We ran optB86b-vdW on SnHfMoS6 in P3m1, trigonal (at p = 4 GPa) and found that its average DOS within approximately ±0.2 eV of the Fermi level is 0.208 states/eV per atom.
When Ag2Cu5 in I4/mmm (started as Immm) is calculated with BEEF-vdW, the average DOS within approximately ±0.2 eV of the Fermi level is 0.294 states/eV per atom.
We ran r2SCAN+D3(BJ) on Zr2TaTe6 in C2/m, monoclinic (+1.5% [100]/[010] shear strain) and found that its average DOS within approximately ±0.2 eV of the Fermi level is 0.432 states/eV per atom, its ΔE vs. the undeformed cell is 0.495 meV per atom and its shear stress is 0.367 GPa.
We ran AM05 on Y3CoAg2 in P4/mmm, tetragonal and found that its average DOS within approximately ±0.2 eV of the Fermi level is 0.831 states/eV per atom, its spin polarization near the Fermi level is -2.09 % and its largest atomic spin magnetic moment is 0.797 Bohr magnetons.
When PtNi2In4 in R-3m, rhombohedral (uniaxially strained by +3% along [0001]) is calculated with LDA (VWN), the average DOS within approximately ±0.2 eV of the Fermi level is 0.523 states/eV per atom.
When NiAgIn2 in P21/m (on the lattice of NiAgSn2) is calculated with HSE, the average DOS within approximately ±0.2 eV of the Fermi level is 0.400 states/eV per atom.
We ran rev-vdW-DF2 on Co2AgAl in P4/mmm, tetragonal (in the Co2CuAl lattice) and found that its average DOS within approximately ±0.2 eV of the Fermi level is 1.009 states/eV per atom, its average Fermi velocity is 2.336 10⁵ m/s, its spin polarization near the Fermi level is -64.32 % and its largest atomic spin magnetic moment is 0.889 Bohr magnetons.
When ordered Sn0.4Ge0.6 in R3m, rhombohedral is calculated with LAK, the average DOS within approximately ±0.2 eV of the Fermi level is 0.028 states/eV per atom.
When WCoCu in I4mm, tetragonal is calculated with r²SCAN, the average DOS within approximately ±0.2 eV of the Fermi level is 0.606 states/eV per atom and the average Fermi velocity is 1.733 10⁵ m/s.
We ran r²SCAN on CrAl in I41/amd, tetragonal and found that its average DOS within approximately ±0.2 eV of the Fermi level is 0.444 states/eV per atom, its spin polarization near the Fermi level is -33.89 % and its largest atomic spin magnetic moment is 3.381 Bohr magnetons.
When B19 MoRh ((100) biaxial strain, ε = +1%) is calculated with SCAN, the average DOS within approximately ±0.2 eV of the Fermi level is 0.783 states/eV per atom and the average Fermi velocity is 5.055 10⁵ m/s.
We ran LAK on Ru2BiO6 in P-31m, trigonal ((0001) biaxial strain, ε = +3%) (remark: doubtful: the average over energy may be far from the value at the Fermi level itself, and can even change the other way) and found that its average DOS within approximately ±0.2 eV of the Fermi level is 0.743 states/eV per atom.
When Mo3Ru2Cu3 in R32 is calculated with HISS, the average DOS within approximately ±0.2 eV of the Fermi level is 0.378 states/eV per atom, the Hill-averaged shear modulus G_H is 83.43 GPa, the Hill-averaged Young's modulus is 223.2 GPa, the single-crystal elastic constant C11 is 366.8 GPa, the single-crystal elastic constant C12 is 171.4 GPa and the single-crystal elastic constant C13 is 165.6 GPa.
When WRu3CoSi5 in P4mm, tetragonal is calculated with vdW-DF-cx, the average DOS within approximately ±0.2 eV of the Fermi level is 0.479 states/eV per atom.
We ran LAK on ordered PbGe0.75Sn0.25 in Amm2, orthorhombic (at p = 1 GPa) and found that its average DOS within approximately ±0.2 eV of the Fermi level is 0.210 states/eV per atom.
When VMo2Se2Te4 in P3m1 (on the lattice of HfMo2Se2Te4) is calculated with SCAN+rVV10, the average DOS within approximately ±0.2 eV of the Fermi level is 0.283 states/eV per atom, the spin polarization near the Fermi level is 32.73 % and the largest atomic spin magnetic moment is 1.539 Bohr magnetons.
When Co3Pt2PdNi2 in Pmmm, orthorhombic (uniaxially strained by -1.2% along [001]) is calculated with DFT-LDA, the average DOS within approximately ±0.2 eV of the Fermi level is 1.251 states/eV per atom, the spin polarization near the Fermi level is -69.03 % and the largest atomic spin magnetic moment is 1.898 Bohr magnetons.
We ran r²SCAN on MgHfPtZn in P42/mmc, tetragonal ((001) biaxial strain, ε = +3.6%) and found that its average DOS within approximately ±0.2 eV of the Fermi level is 0.392 states/eV per atom and its average in-plane stress (tensile positive) is 3.859 GPa.
We ran GGA-PBEsol on MgLaNi2As2 in P-3m1, trigonal and found that its average DOS within approximately ±0.2 eV of the Fermi level is 0.504 states/eV per atom.
When TiSe2 in P63mc, hexagonal ((0001) biaxial strain, ε = -1%) is calculated with r2SCAN+rVV10, the average DOS within approximately ±0.2 eV of the Fermi level is 0.270 states/eV per atom.
When V4Mn3 in R-3m is calculated with GGA-PBEsol, the average DOS within approximately ±0.2 eV of the Fermi level is 0.616 states/eV per atom.
We ran HSE on HfTiNbSn in P4mm, tetragonal (biaxially strained by +1.6% in the (001) plane, cell otherwise fixed) and found that its average DOS within approximately ±0.2 eV of the Fermi level is 0.458 states/eV per atom, its average Fermi velocity is 5.034 10⁵ m/s, its ΔE vs. the undeformed cell is 9.281 meV per atom and its average in-plane stress (tensile positive) is 4.491 GPa.
When Mn2FeGaN in P4/mmm, tetragonal is calculated with GGA-PBEsol (remark: doubtful: it relaxed to a cell whose proportions differ from the given one's by over 8%), the average DOS within approximately ±0.2 eV of the Fermi level is 0.811 states/eV per atom, the spin polarization near the Fermi level is -19.35 % and the largest atomic spin magnetic moment is 1.157 Bohr magnetons.
When LaCo2P in Cmmm, orthorhombic is calculated with GGA-PBEsol, the average DOS within approximately ±0.2 eV of the Fermi level is 0.741 states/eV per atom, the spin polarization near the Fermi level is 14.43 % and the largest atomic spin magnetic moment is 0.194 Bohr magnetons.
We ran GAM on Ru7Ga3 in C2/m, monoclinic and found that its average DOS within approximately ±0.2 eV of the Fermi level is 0.873 states/eV per atom.
We ran TASK on rhombohedral Bi in R-3m, rhombohedral and found that its average DOS within approximately ±0.2 eV of the Fermi level is 0.035 states/eV per atom.
We ran TM on Cu2CdSnSe4 in Pmm2, orthorhombic (+1.5% [001]/[010] shear strain) and found that its average DOS within approximately ±0.2 eV of the Fermi level is 0.076 states/eV per atom.
We ran SOGGA on MnCoHfSi2 in I-4m2, tetragonal and found that its average DOS within approximately ±0.2 eV of the Fermi level is 0.756 states/eV per atom.
When khatyrkite (Al2Cu) (-2.25% axial strain along [100] at fixed cross-section) is calculated with r²SCAN, the average DOS within approximately ±0.2 eV of the Fermi level is 0.314 states/eV per atom, the ΔE vs. the undeformed cell is 4.372 meV per atom and the uniaxial tensile stress (negative in compression) is -4.575 GPa.
When Y2ZrN3 in P-3m1 is calculated with WC, the average DOS within approximately ±0.2 eV of the Fermi level is 0.192 states/eV per atom.
When MgCu2GeTe4 in Amm2, orthorhombic is calculated with r²SCAN, the average DOS within approximately ±0.2 eV of the Fermi level is 0.319 states/eV per atom.
When Pd4NiCoSn2 in Pmmm is calculated with HSE, the average DOS within approximately ±0.2 eV of the Fermi level is 0.262 states/eV per atom, the spin polarization near the Fermi level is -3.84 % and the largest atomic spin magnetic moment is 1.924 Bohr magnetons.